Relaxed structures from a DFT study of atomic C adsorbed on Al/Co-terminated CoAl(110) precovered with 4.4 N per nm²

They can include metastable forms and reference structures, such as a clean host or a free molecule. Learned potentials proposed many of the starting structures, and made any amorphous part.

A slab (Al32CCo32N4), relaxed in rev-vdW-DF2 with the first 32 atoms held:
69
Lattice="9.8332 0 0 -3.2777 9.2708 0 0 0 20" pbc="T T F"
Al 0 0 6
Co 2.458 0 6
Al 4.917 0 6
Co 7.375 0 6
Co -0.819 2.318 6
Al 1.639 2.318 6
Co 4.097 2.318 6
Al 6.555 2.318 6
Al -1.639 4.635 6
Co 0.819 4.635 6
Al 3.278 4.635 6
Co 5.736 4.635 6
Co -2.458 6.953 6
Al 0 6.953 6
Co 2.458 6.953 6
Al 4.917 6.953 6
Co 0.819 1.159 8.007
Al 3.278 1.159 8.007
Co 5.736 1.159 8.007
Al 8.194 1.159 8.007
Al 0 3.477 8.007
Co 2.458 3.477 8.007
Al 4.917 3.477 8.007
Co 7.375 3.477 8.007
Co -0.819 5.794 8.007
Al 1.639 5.794 8.007
Co 4.097 5.794 8.007
Al 6.555 5.794 8.007
Al -1.639 8.112 8.007
Co 0.819 8.112 8.007
Al 3.278 8.112 8.007
Co 5.736 8.112 8.007
Al 0 6.953 9.94
Al 0.009 0.027 9.996
Co 2.482 0.009 10.001
Al 1.639 2.318 9.988
Al 6.556 2.318 10.018
Co 0.796 4.626 10.001
Al 3.268 4.608 9.996
Al 8.175 4.645 9.951
Co 2.476 6.942 10.041
Al 4.916 6.953 10.044
Co 7.357 6.965 10.041
Al 1.658 9.261 9.951
Co 4.111 2.303 10.051
Co 9 2.333 10.051
Co 5.718 4.642 10.095
Co 4.115 9.264 10.095
Co 5.636 0.882 12.034
Co 0.872 1.174 12.04
Co 2.406 3.462 12.04
Co 7.476 3.753 12.034
Al 1.564 5.756 12.027
Co -0.833 5.866 11.979
Co 0.833 8.04 11.979
Al -1.563 8.15 12.028
Al 3.271 1.118 12.1
Al 8.054 1.327 12.115
Al 5.058 3.308 12.116
Al 0.008 3.517 12.1
Al 6.501 5.918 12.135
Al 3.332 7.988 12.135
Co 3.875 5.487 12.216
Co 5.959 8.418 12.215
N 4.917 6.953 12.602
N 6.556 2.318 12.668
N 9.446 0.649 13.147
N 3.665 3.986 13.147
C 0 6.953 13.05

A slab (Al32CCo32N4), relaxed in rev-vdW-DF2 with the first 32 atoms held:
69
Lattice="9.8332 0 0 -3.2777 9.2708 0 0 0 20" pbc="T T F"
Al 0 0 6
Co 2.458 0 6
Al 4.917 0 6
Co 7.375 0 6
Co -0.819 2.318 6
Al 1.639 2.318 6
Co 4.097 2.318 6
Al 6.555 2.318 6
Al -1.639 4.635 6
Co 0.819 4.635 6
Al 3.278 4.635 6
Co 5.736 4.635 6
Co -2.458 6.953 6
Al 0 6.953 6
Co 2.458 6.953 6
Al 4.917 6.953 6
Co 0.819 1.159 8.007
Al 3.278 1.159 8.007
Co 5.736 1.159 8.007
Al 8.194 1.159 8.007
Al 0 3.477 8.007
Co 2.458 3.477 8.007
Al 4.917 3.477 8.007
Co 7.375 3.477 8.007
Co -0.819 5.794 8.007
Al 1.639 5.794 8.007
Co 4.097 5.794 8.007
Al 6.555 5.794 8.007
Al -1.639 8.112 8.007
Co 0.819 8.112 8.007
Al 3.278 8.112 8.007
Co 5.736 8.112 8.007
Al 4.909 0.015 10.012
Co -0.787 2.284 10.014
Al 1.622 2.332 10.021
Al 6.552 2.318 9.985
Al 8.197 4.595 9.966
Al 3.3 4.661 9.973
Co 5.742 4.654 9.983
Co -2.439 6.931 10.043
Al 0.002 6.949 10.036
Co 2.447 6.971 10.034
Al 4.931 6.953 9.961
Al 6.551 9.243 9.985
Co 4.094 9.269 9.985
Co 2.452 0.015 10.109
Co 4.061 2.324 10.061
Co 0.84 4.636 10.08
Co 7.404 3.437 11.897
Co 5.728 1.14 12.041
Co -0.875 5.59 12.009
Co 4.181 5.813 11.998
Al 3.372 8.107 12.035
Co 5.723 8.082 12.012
Al 8.081 1.184 12.066
Al 3.054 1.358 12.127
Al 5.07 3.463 12.059
Co 2.708 3.773 12.135
Al 6.574 5.71 12.139
Al 1.585 5.921 12.089
Al -1.551 7.97 12.087
Co 0.589 0.887 12.167
Al -0.039 3.388 12.163
Co 1.018 8.387 12.272
N 1.537 2.415 12.595
C 0.026 6.953 12.68
N 4.436 0.672 13.139
N 2.989 5.21 13.129
N -2.915 8.698 13.142

A slab (Al32CCo32N4), relaxed in rev-vdW-DF2 with the first 32 atoms held:
69
Lattice="9.8332 0 0 -3.2777 9.2708 0 0 0 20" pbc="T T F"
Al 0 0 6
Co 2.458 0 6
Al 4.917 0 6
Co 7.375 0 6
Co -0.819 2.318 6
Al 1.639 2.318 6
Co 4.097 2.318 6
Al 6.555 2.318 6
Al -1.639 4.635 6
Co 0.819 4.635 6
Al 3.278 4.635 6
Co 5.736 4.635 6
Co -2.458 6.953 6
Al 0 6.953 6
Co 2.458 6.953 6
Al 4.917 6.953 6
Co 0.819 1.159 8.007
Al 3.278 1.159 8.007
Co 5.736 1.159 8.007
Al 8.194 1.159 8.007
Al 0 3.477 8.007
Co 2.458 3.477 8.007
Al 4.917 3.477 8.007
Co 7.375 3.477 8.007
Co -0.819 5.794 8.007
Al 1.639 5.794 8.007
Co 4.097 5.794 8.007
Al 6.555 5.794 8.007
Al -1.639 8.112 8.007
Co 0.819 8.112 8.007
Al 3.278 8.112 8.007
Co 5.736 8.112 8.007
Al 0.016 0.017 9.937
Co 7.375 0.029 10.044
Al 1.621 2.291 9.987
Co 9.013 2.299 9.976
Al 6.551 2.37 9.976
Al 3.287 4.6 10.015
Al 8.188 4.632 9.987
Co 5.694 4.692 10.036
Al -0.007 6.93 10.011
Al 4.908 6.995 9.954
Co 7.352 6.95 10.012
Co -0.784 9.258 10.046
Al 1.663 9.264 10.01
Co 4.072 2.286 10.103
Co 0.847 4.625 10.051
Co 2.45 6.919 10.123
Co 7.345 3.538 11.911
Co 0.756 1.118 12.006
Co 5.862 1.358 11.994
Al -0.126 3.472 12.033
Co -0.85 5.789 12.041
Al -1.704 8.106 12.015
Co 5.736 8.208 11.972
Al 8.203 1.267 12.145
Co 4.254 6.078 12.076
Al 3.253 8.236 12.099
Al 3.485 0.921 12.153
Co 2.262 3.081 12.168
Al 4.951 3.543 12.156
Al 1.858 5.521 12.157
Al 6.626 5.789 12.161
Co 0.661 7.735 12.247
N 3.378 4.497 12.622
N 1.714 9.176 12.701
N 2.029 1.599 13.109
N 0.442 6.219 13.139
C 5.015 7.195 13.151

A slab (Al32CCo32N4), relaxed in rev-vdW-DF2 with the first 32 atoms held:
69
Lattice="9.8332 0 0 -3.2777 9.2708 0 0 0 20" pbc="T T F"
Al 0 0 6
Co 2.458 0 6
Al 4.917 0 6
Co 7.375 0 6
Co -0.819 2.318 6
Al 1.639 2.318 6
Co 4.097 2.318 6
Al 6.555 2.318 6
Al -1.639 4.635 6
Co 0.819 4.635 6
Al 3.278 4.635 6
Co 5.736 4.635 6
Co -2.458 6.953 6
Al 0 6.953 6
Co 2.458 6.953 6
Al 4.917 6.953 6
Co 0.819 1.159 8.007
Al 3.278 1.159 8.007
Co 5.736 1.159 8.007
Al 8.194 1.159 8.007
Al 0 3.477 8.007
Co 2.458 3.477 8.007
Al 4.917 3.477 8.007
Co 7.375 3.477 8.007
Co -0.819 5.794 8.007
Al 1.639 5.794 8.007
Co 4.097 5.794 8.007
Al 6.555 5.794 8.007
Al -1.639 8.112 8.007
Co 0.819 8.112 8.007
Al 3.278 8.112 8.007
Co 5.736 8.112 8.007
Al -0.001 6.953 9.939
Al 1.645 9.266 9.945
Al -0.008 0.036 10.006
Al 1.637 2.313 9.989
Co 4.104 2.307 10.048
Al 6.55 2.324 10.01
Co -0.828 2.363 10.022
Co 0.791 4.63 10.006
Al 3.262 4.611 9.99
Al 8.167 4.656 9.952
Co 2.472 6.943 10.044
Al 4.914 6.964 10.046
Co -0.82 9.258 10.033
Co 5.713 4.647 10.092
Co -2.465 6.982 10.061
Co 4.095 9.262 10.075
Co 5.62 0.892 12.036
Co 0.739 1.288 12.047
Al 8.099 1.338 12.045
Co 2.383 3.473 12.037
Co 7.46 3.757 12.046
Al 1.552 5.773 12.031
Co -0.847 5.87 11.976
Co 0.834 8.062 11.969
Al 3.234 1.144 12.069
Al 5.049 3.313 12.114
Al -0.019 3.558 12.138
Al 6.476 5.918 12.11
Al 3.319 8.002 12.148
Al -1.553 8.119 12.11
Co 3.856 5.507 12.185
Co 5.816 8.523 12.228
N 6.565 2.304 12.642
N 4.906 6.966 12.597
C 0.006 6.964 13.038
N 3.653 4.004 13.129
N -2.652 9.196 13.154

A slab (Al32CCo32N4), relaxed in rev-vdW-DF2 with the first 32 atoms held:
69
Lattice="9.8332 0 0 -3.2777 9.2708 0 0 0 20" pbc="T T F"
Al 0 0 6
Co 2.458 0 6
Al 4.917 0 6
Co 7.375 0 6
Co -0.819 2.318 6
Al 1.639 2.318 6
Co 4.097 2.318 6
Al 6.555 2.318 6
Al -1.639 4.635 6
Co 0.819 4.635 6
Al 3.278 4.635 6
Co 5.736 4.635 6
Co -2.458 6.953 6
Al 0 6.953 6
Co 2.458 6.953 6
Al 4.917 6.953 6
Co 0.819 1.159 8.007
Al 3.278 1.159 8.007
Co 5.736 1.159 8.007
Al 8.194 1.159 8.007
Al 0 3.477 8.007
Co 2.458 3.477 8.007
Al 4.917 3.477 8.007
Co 7.375 3.477 8.007
Co -0.819 5.794 8.007
Al 1.639 5.794 8.007
Co 4.097 5.794 8.007
Al 6.555 5.794 8.007
Al -1.639 8.112 8.007
Co 0.819 8.112 8.007
Al 3.278 8.112 8.007
Co 5.736 8.112 8.007
Al 1.645 9.262 9.907
Al 0.025 0.032 9.962
Al 1.648 2.306 9.991
Co 4.125 2.321 10.042
Al 6.576 2.302 10.003
Co 8.987 2.341 10.005
Co 0.791 4.629 10.007
Al 3.271 4.621 10.006
Al 8.179 4.64 10.03
Co 2.473 6.94 10.027
Al -0.012 6.954 10.046
Al 4.913 6.962 10.011
Co -0.792 9.255 9.988
Co 4.112 9.263 10.047
Co 5.727 4.627 10.114
Co 7.357 6.946 10.07
Co 5.683 0.925 11.924
Co 0.839 1.169 11.905
Co 2.46 3.471 12.031
Al 1.556 5.783 11.996
Co 0.98 8.253 11.963
Co 5.854 8.331 11.982
Al 3.235 1.159 12.1
Al 8.247 1.216 12.131
Al 5.123 3.26 12.115
Al 0.096 3.387 12.083
Al 6.344 5.974 12.126
Al 3.343 8.03 12.119
Al -1.607 8.199 12.099
Co 7.538 3.642 12.221
Co 3.864 5.489 12.247
Co -0.923 5.584 12.251
C 0.015 6.992 12.584
N 6.651 2.178 12.689
N 4.825 6.988 12.668
N 3.741 3.955 13.131
N 7.522 5.083 13.226

A slab (Al32CCo32N4), relaxed in rev-vdW-DF2 with the first 32 atoms held:
69
Lattice="9.8332 0 0 -3.2777 9.2708 0 0 0 20" pbc="T T F"
Al 0 0 6
Co 2.458 0 6
Al 4.917 0 6
Co 7.375 0 6
Co -0.819 2.318 6
Al 1.639 2.318 6
Co 4.097 2.318 6
Al 6.555 2.318 6
Al -1.639 4.635 6
Co 0.819 4.635 6
Al 3.278 4.635 6
Co 5.736 4.635 6
Co -2.458 6.953 6
Al 0 6.953 6
Co 2.458 6.953 6
Al 4.917 6.953 6
Co 0.819 1.159 8.007
Al 3.278 1.159 8.007
Co 5.736 1.159 8.007
Al 8.194 1.159 8.007
Al 0 3.477 8.007
Co 2.458 3.477 8.007
Al 4.917 3.477 8.007
Co 7.375 3.477 8.007
Co -0.819 5.794 8.007
Al 1.639 5.794 8.007
Co 4.097 5.794 8.007
Al 6.555 5.794 8.007
Al -1.639 8.112 8.007
Co 0.819 8.112 8.007
Al 3.278 8.112 8.007
Co 5.736 8.112 8.007
Al 6.555 2.317 9.939
Al 8.187 4.639 9.945
Al 0.036 0.004 10.007
Co 2.504 0.006 10.022
Al 1.635 2.314 9.989
Co 4.101 2.29 10.006
Co 9.002 2.313 10.033
Co 0.807 4.638 10.048
Al 3.259 4.613 9.99
Co 5.721 4.645 10.044
Al 0.008 6.95 10.011
Al 4.928 6.955 10.046
Al 1.667 9.252 9.952
Co 7.404 0.004 10.061
Co 2.477 6.936 10.092
Co 7.367 6.948 10.076
Co 0.969 1.125 12.047
Co 5.818 1.157 11.976
Co 2.481 3.404 12.037
Al 4.926 3.387 12.031
Co 7.323 3.473 11.969
Co -1.031 5.595 12.037
Al -1.436 8.081 12.047
Co 1.057 8.285 12.046
Al 3.362 1.167 12.138
Al 8.174 1.241 12.109
Al 0.001 3.429 12.069
Al 6.44 5.795 12.149
Al 1.442 5.863 12.114
Al 3.423 8.078 12.11
Co 3.908 5.471 12.187
Co 6.101 8.323 12.232
N 4.935 6.947 12.599
N -0.014 6.956 12.642
C 6.564 2.327 13.038
N 2.559 4.778 13.13
N 9.555 0.565 13.155

A slab (Al32Co32N4), relaxed in rev-vdW-DF2 with the first 32 atoms held:
68
Lattice="9.8332 0 0 -3.2777 9.2708 0 0 0 20" pbc="T T F"
Al 0 0 6
Co 2.458 0 6
Al 4.917 0 6
Co 7.375 0 6
Co -0.819 2.318 6
Al 1.639 2.318 6
Co 4.097 2.318 6
Al 6.555 2.318 6
Al -1.639 4.635 6
Co 0.819 4.635 6
Al 3.278 4.635 6
Co 5.736 4.635 6
Co -2.458 6.953 6
Al 0 6.953 6
Co 2.458 6.953 6
Al 4.917 6.953 6
Co 0.819 1.159 8.007
Al 3.278 1.159 8.007
Co 5.736 1.159 8.007
Al 8.194 1.159 8.007
Al 0 3.477 8.007
Co 2.458 3.477 8.007
Al 4.917 3.477 8.007
Co 7.375 3.477 8.007
Co -0.819 5.794 8.007
Al 1.639 5.794 8.007
Co 4.097 5.794 8.007
Al 6.555 5.794 8.007
Al -1.639 8.112 8.007
Co 0.819 8.112 8.007
Al 3.278 8.112 8.007
Co 5.736 8.112 8.007
Al 0.014 0.036 9.981
Co 2.456 0.02 9.985
Al 1.639 2.318 9.967
Al 6.556 2.318 10.02
Co 0.822 4.616 9.985
Al 3.264 4.6 9.981
Al -1.643 4.672 9.97
Co 2.496 6.913 10.02
Al 0 6.953 9.994
Co 7.337 6.993 10.02
Al 1.642 9.235 9.97
Co 4.107 2.298 10.052
Co 9.004 2.338 10.052
Co 5.716 4.638 10.093
Al 4.916 6.953 10.056
Co 4.117 9.269 10.093
Co -0.863 5.813 11.901
Co 0.863 8.093 11.901
Co 5.65 0.892 12.021
Co 0.86 1.202 12.011
Co 2.418 3.433 12.01
Co 7.462 3.743 12.021
Al 3.267 1.077 12.117
Al 8.067 1.325 12.117
Al 5.045 3.31 12.118
Al 0.012 3.559 12.117
Co 3.862 5.5 12.145
Al 1.48 5.827 12.092
Al 6.546 5.926 12.149
Al 3.287 7.98 12.149
Al -1.479 8.079 12.092
Co 5.972 8.406 12.144
N 4.917 6.953 12.503
N 6.556 2.318 12.667
N 9.473 0.609 13.117
N 3.638 4.025 13.117
